Computed values

According to r2SCAN+rVV10, TlSrTaS4 (space group P21/m) has a hole effective mass along the b axis of 0.54 m_e, a [101̄] hole mass of 3.3 m_e and an effective hole mass 13° away from the [101] direction of 8.3 m_e.
At the r2SCAN+rVV10 level, PdCs₂I₂Cl₄ (space group I4/mmm) shows a basal-plane hole effective mass of 1.6 m_e and a hole effective mass along the c axis of 1.1 m_e.
According to r2SCAN+rVV10, AgB₂F₈ (space group C2/m) has a hole effective mass along the b axis of 1.4 m_e, an effective hole mass 13° away from the [101] direction of 8.0 m_e and an effective hole mass 20° away from the [101̄] direction of 40 m_e.
According to r2SCAN+rVV10, Cd₂GeSe₄ (space group I4̄) has a basal-plane hole effective mass of 0.69 m_e and a hole effective mass along the c axis of 0.79 m_e.